First-principles data

Formula & Symmetry & System & Functional & Result \\
\hline
TiGe & Cmcm & (0 0 1) surface, 5.5 Å thick film & DFT (r2SCAN) & density of states within about 0.2 eV of the Fermi level 0.374 states/eV per atom \\
IrCo$_{5}$Ni & I4mm & (1 0 0) surface, 5.1 Å thick film & DFT (PBEsol) & density of states within about 0.2 eV of the Fermi level 1.300 states/eV per atom; spin polarisation near the Fermi level -55.82 % \\
Au$_{4}$InSn$_{2}$ & Pbam & (0 1 0) surface, 15.6 Å thick film & r2SCAN+SOC & density of states within about 0.2 eV of the Fermi level 0.337 states/eV per atom \\
MgMnAu2 & P4/mmm & - & DFT (r2SCAN) & density of states within about 0.2 eV of the Fermi level 0.349 states/eV per atom; mean Fermi velocity 9.224 10⁵ m/s; spin polarisation near the Fermi level -25.18 %; largest spin moment on one atom 4.199 μB \\
TiV$_{3}$ & Cmcm & (0 0 1) surface, 4.2 Å thick film & hybrid DFT (HSE06) & density of states within about 0.2 eV of the Fermi level 0.562 states/eV per atom \\
Nb$_{2}$Cu & I4/mcm & (1 0 1) surface, 3.8 Å thick film & r2SCAN+SOC & density of states within about 0.2 eV of the Fermi level 0.963 states/eV per atom \\
dicobalt carbide & Pnnm & - & BEEF-vdW & density of states within about 0.2 eV of the Fermi level 0.935 states/eV per atom \\
Ca3Hf2TaN6 & C2/m & (100) surface, 6.9 Å film & DFT (PBEsol) & density of states within about 0.2 eV of the Fermi level 0.216 states/eV per atom \\
WRu$_{3}$ & I4/mmm & (1 0 0) surface, 7.6 Å thick film & DFT (r2SCAN) & density of states within about 0.2 eV of the Fermi level 1.155 states/eV per atom \\
TiNb$_{2}$C & P6$_{3}$/mmc & (10$\bar{1}$0) surface, 8.0 Å thick film & DFT (PBEsol) & density of states within about 0.2 eV of the Fermi level 1.262 states/eV per atom \\
Ti3TaMn2 & - & (101) film, about 11 Å thick (on the ordered crystal's own axes), with Re for the outermost Mn & DFT (r2SCAN) & density of states within about 0.2 eV of the Fermi level 0.822 states/eV per atom \\
Sc$_{5}$RhAg$_{4}$ & P4/mmm & (1 0 1) surface, 9.7 Å thick film & hybrid DFT (HSE06) & density of states within about 0.2 eV of the Fermi level 0.565 states/eV per atom \\